Simulation summary

Within r2SCAN, quasi-harmonic to first order, NiCoLa4 (P2_1/m, monoclinic) is found to have a mean linear thermal expansion at 300 K by r2SCAN of 7.2 10⁻⁶/K, a mean linear thermal expansion from 300 to 1000 K by r2SCAN of 7.5 10⁻⁶/K, a mean Grüneisen parameter at 300 K by r2SCAN of 0.59 and a thermal pressure coefficient at 300 K by r2SCAN of 0.84 MPa/K.